With SG4, we obtain for neutral antisite Sn on the Mg sublattice (Sn_Mg) (5-fold site) in SrMg₂Sn₂ (space group P4/nmm, tetragonal) (30-atom cell, chemical potentials of the pure elements) (remark: doubtful: it includes the strain energy of another functional's geometry) a defect formation energy of 0.54 eV. With SCAN+rVV10, we obtain for a neutral Li vacancy in Li2BaAs2 (space group I4/mmm) (45-atom cell, from the pure elements) (remark: doubtful: it includes the strain energy of another functional's geometry) a defect formation energy of 1.59 eV. Calculations on a neutral C-site vacancy (V_C) in TaAl₂C₂ (space group P6₃/mmc, hexagonal) (40-atom cell, chemical potentials of the pure elements) with PBEsol yield a defect formation energy of 1.00 eV. Calculations on a neutral Sb-site vacancy (V_Sb) (site 4 of 4) in InGa₆Sb₇ (space group P1, triclinic) (28-atom cell, chemical potentials of the pure elements) with PBEsol yield a defect formation energy of 2.40 eV. With PET-OMat-S (machine-learned potential), we obtain for a neutral Rh-site vacancy (V_Rh) in RhSn₄ (space group C2/m, monoclinic) (rhodium-rich, 30 atoms/cell) a defect formation energy of 1.64 eV. With HSE06, we obtain for neutral antisite Sn on the Br sublattice (Sn_Br) in La₅Sn₃Br (space group P6₃/mcm, hexagonal) (36-atom cell, chemical potentials of the pure elements) (remark: doubtful: it includes the strain energy of another functional's geometry) a defect formation energy of 2.75 eV. With TM, we obtain for a neutral Hf vacancy in HfTi4C5 (space group I4/m) (40-atom cell, from the pure elements) (remark: doubtful: it includes the strain energy of another functional's geometry) a defect formation energy of 9.33 eV. With LDA, we obtain for a neutral As interstitial (Asᵢ) in Ga₄AsSb₃ (space group P4̄m2, tetragonal) (32-atom cell, chemical potentials of the pure elements) a defect formation energy of 2.61 eV. Calculations on neutral antisite Sb on the Ta sublattice (Sb_Ta) in Ta₆GaSb (space group Pm3̄, cubic) (32-atom cell, chemical potentials of the pure elements) with HSE06 (remark: doubtful: it includes the strain energy of another functional's geometry) yield a defect formation energy of 0.60 eV. With MACE-MPA-0+D3(BJ) (machine-learned potential), we obtain for a neutral Bi interstitial (Biᵢ) in LiSrBi (space group Pnma, orthorhombic) (24-atom cell, chemical potentials of the pure elements) a defect formation energy of 2.37 eV. Calculations on neutral antisite Sc on the Pd sublattice (Sc_Pd) in ScPdNiGa (space group F4̄3m, cubic) (32-atom cell, chemical potentials of the pure elements) with r2SCAN+rVV10 yield a defect formation energy of 1.66 eV. Calculations on neutral Cu in an interstitial position (Cuᵢ) in GaAl₃B₂P₆ (space group C2, monoclinic) (36-atom cell, chemical potentials of the pure elements) with r2SCAN+SOC (remark: doubtful: it includes the strain energy of another functional's geometry) yield a defect formation energy of 2.22 eV. With HSE06, we obtain for neutral antisite Ge on the Si sublattice (Ge_Si) (site 1 of 4) in Sn₅Ge₃Si₄ (space group P3m1, trigonal) (36-atom cell, chemical potentials of the pure elements) (remark: doubtful: it includes the strain energy of another functional's geometry) a defect formation energy of -0.14 eV. Calculations on neutral antisite Cl on the N sublattice (Cl_N) in Ca₂NCl (space group P6₃/mmc, hexagonal) (32-atom cell, chemical potentials of the pure elements) with PBEsol yield a defect formation energy of 0.96 eV. Calculations on neutral antisite Zn on the Cd sublattice (Zn_Cd) (site 1 of 3) in Cd₃Zn₃STe₅ (space group P1, triclinic) (24-atom cell, chemical potentials of the pure elements) with r2SCAN yield a defect formation energy of 0.03 eV. Calculations on a neutral F interstitial (Fᵢ) in CsNaPbF₆ (space group P312, trigonal) (27-atom cell, chemical potentials of the pure elements) with r2SCAN yield a defect formation energy of 0.34 eV.